Calculated properties

* MoCoGa (space group #107): DFT-PBEsol formation energy -0.17 eV per atom
* Ni2Cu3Al3 (space group P-62m): MACE-MPA-0 (machine-learned potential) formation energy -0.33 eV per atom
* ScHf$_2$Zn$_9$ (space group #12): MS0 (remark: doubtful: it includes the strain energy of another functional's geometry) formation energy -0.28 eV per atom
* BaSrSi$_3$ (space group #38): PET-OMat-S (machine-learned potential) formation energy -0.37 eV per atom
* Ge3Si3C2 (space group Pm): DFT-HSE06 (remark: doubtful: it includes the strain energy of another functional's geometry) formation energy 0.54 eV per atom
* Sr2Ga3 (space group Cmcm): DFT-HSE06 formation energy -0.48 eV per atom
* La$_3$PSe$_2$ (space group #12): DFT-r2SCAN formation energy -2.18 eV per atom
* Sc$_6$BiSe$_3$ (space group #11): BEEF-vdW (remark: doubtful: it includes the strain energy of another functional's geometry) formation energy -0.99 eV per atom